Simulation summary

With HSE06, we obtain for CaOHI (C2/m, monoclinic) a theoretical direct gap E_g^dir of 5.09 eV. With HSE06, we obtain for Bi2SrPo4 (R-3m, rhombohedral) a theoretical direct gap E_g^dir of 0.43 eV. Calculations on NaOCN (R3m, rhombohedral) with r²SCAN yield a theoretical direct gap E_g^dir of 5.13 eV. Calculations on Nb3LiNa2O9 (P3c1, trigonal) with r²SCAN yield a theoretical direct gap E_g^dir of 3.62 eV. Calculations on ScSr3SbSe3 (P4/mmm, tetragonal) with r2SCAN+rVV10 yield a theoretical direct gap E_g^dir of 0.22 eV. With HSE06, we obtain for beta-CdAg2I4 (I-4, tetragonal) a theoretical direct gap E_g^dir of 2.88 eV. With HSE06, we obtain for GaLiPo2 (I-42d, tetragonal) a theoretical direct gap E_g^dir of 1.40 eV. Calculations on Na5(CN2)2(N3) (I4/mmm) with HSE06 yield a theoretical direct gap E_g^dir of 4.07 eV.